First-principles data

Task: estimate the r²SCAN result for N bound to the Ta vacancy in TaC [Fm-3m, cubic] (N coordination: 5 Ta, host C off-site).
Answer: d_min(N-Ta) 2.18 Å, distance from N to the nearest ideal C lattice site (vacant) 0.14 Å and d(N–nearest vacant Ta site) 2.4 Å